DFT results

At the linear response in r2SCAN level, Sc3PS2 (space group Immm) shows a λ<sub>ep</sub> of 0.36.
At the linear response in r2SCAN level, Sc<sub>3</sub>SeS<sub>2</sub> (space group P-3m1) (spin-orbit: if heavy) shows a λ<sub>ep</sub> of 0.83.
According to linear response in r2SCAN, Ca<sub>3</sub>Ag<sub>3</sub>SiP<sub>2</sub> (space group P-62m) has a λ<sub>ep</sub> of 0.24.
According to linear response in r2SCAN, Zr<sub>3</sub>N<sub>2</sub> (space group R-3c) has a λ<sub>ep</sub> of 0.37.
According to linear response in PBEsol, AgCd<sub>5</sub> (space group Cm) has a λ<sub>ep</sub> of 0.25.
According to linear response in r2SCAN, Zr<sub>2</sub>AlC MAX phase (space group P6<sub>3</sub>/mmc) has a λ<sub>ep</sub> of 0.30.
At the linear response in r2SCAN level, Sc<sub>3</sub>SiS<sub>2</sub> (space group Immm) shows a λ<sub>ep</sub> of 0.23.
At the linear response in r2SCAN level, ZrNbC<sub>2</sub> (space group R-3m) shows a λ<sub>ep</sub> of 0.642.
According to linear response in r2SCAN, Zr<sub>3</sub>Rh<sub>3</sub>Al (space group Cmcm) has a λ<sub>ep</sub> of 0.61.
At the linear response in r2SCAN level, ZrTi<sub>2</sub>Ga<sub>4</sub> (space group I4/mmm) shows a λ<sub>ep</sub> of 0.44.
According to linear response in r2SCAN, Sr<sub>3</sub>In<sub>2</sub>Ge (space group Cmcm) has a λ<sub>ep</sub> of 0.29.
According to linear response in r2SCAN, Zr<sub>6</sub>C<sub>2</sub>N (space group P4<sub>2</sub>/mnm) has a λ<sub>ep</sub> of 0.44.
At the linear response in PBEsol level, TbCd<sub>3</sub> (space group P6<sub>3</sub>/mmc) shows a λ<sub>ep</sub> of 0.41.
According to linear response in r2SCAN, NdGaC (space group C2/m) has a λ<sub>ep</sub> of 0.23.
At the linear response in r2SCAN level, Zr<sub>4</sub>NiP (space group P4/mcc) shows a λ<sub>ep</sub> of 0.58.
According to linear response in r2SCAN, LaMgAg (space group P-62m) (spin-orbit: if heavy) has a λ<sub>ep</sub> of 0.67.
According to linear response in r2SCAN, C49 titanium disilicide has a λ<sub>ep</sub> of 0.21.
At the linear response in r2SCAN level, LaIrPdGe<sub>2</sub> (space group P4/nmm) shows a λ<sub>ep</sub> of 0.70.
According to linear response in r2SCAN, Sc<sub>2</sub>SbTe (space group P6<sub>3</sub>/mmc) has a λ<sub>ep</sub> of 0.27.
At the linear response in r2SCAN level, ZrTaC<sub>2</sub> (space group P4/mmm) shows a λ<sub>ep</sub> of 0.69.
According to linear response in r2SCAN, ZrRhCu (space group Pnma) has a λ<sub>ep</sub> of 0.45.
At the linear response in r2SCAN level, ScMo2 (space group Fd-3m) shows a λ<sub>ep</sub> of 0.61.
At the linear response in r2SCAN level, SrPdIn<sub>2</sub> (space group Cmcm) shows a λ<sub>ep</sub> of 0.36.
At the linear response in r2SCAN level, Sc<sub>5</sub>Ge<sub>2</sub>Bi<sub>2</sub> (space group Cmce) shows a λ<sub>ep</sub> of 0.20.
According to linear response in r2SCAN, Sc3Cu4Ge4 (space group Immm) has a λ<sub>ep</sub> of 0.17.
At the linear response in r2SCAN level, Zr<sub>4</sub>Zn<sub>2</sub>O (space group C2/m) shows a λ<sub>ep</sub> of 0.81.
At the linear response in r2SCAN level, MgTi<sub>4</sub>N<sub>5</sub> (space group Immm) shows a λ<sub>ep</sub> of 0.69.
At the linear response in PBEsol level, TbPdCu<sub>4</sub> (space group F-43m) shows a λ<sub>ep</sub> of 0.32.
According to linear response in r2SCAN, Zr<sub>4</sub>ZnGa<sub>3</sub> (space group Pmm2) has a λ<sub>ep</sub> of 0.41.
According to linear response in r2SCAN, TcCuAl<sub>2</sub> (space group Fm-3m) has a λ<sub>ep</sub> of 0.38.
At the linear response in r2SCAN level, LiAu<sub>3</sub>Cd (space group C2/c) shows a λ<sub>ep</sub> of 0.35.
According to linear response in r2SCAN, Y<sub>2</sub>ZnS (space group Cmcm) has a λ<sub>ep</sub> of 0.51.